Computed values

Ge1 Se3 Te1 Zr1 [No. 36] by r²SCAN+rVV10 shifted to the HSE06 gap => calculated absorption onset relative to the band gap 0.45 eV, photon energy at which the direct absorption coefficient reaches 10 μm⁻¹ 2.17 eV, α<sub>dir</sub>(589 nm) 8.9 per μm, maximum theoretical PV efficiency for a 0.5-micrometer-thick absorber (direct absorption only) 22.1 %
C<sub>10</sub>H<sub>14</sub>MgN<sub>4</sub>O<sub>8</sub> [No. 2] by r²SCAN+rVV10 => average net Bader charge per Mg atom 1.76 e, average net Bader charge per C atom 0.57 e, average net Bader charge per O atom -1.29 e, average net Bader charge per N atom -0.74 e, average net Bader charge per H atom 0.42 e
Pt3 Sn1 Sr3 [No. 63] by DFT (r2SCAN) => E<sub>form</sub> -0.9 eV atom⁻¹
La2Rh3Al [R-3m] by DFT (r2SCAN) => bulk modulus K 117 GPa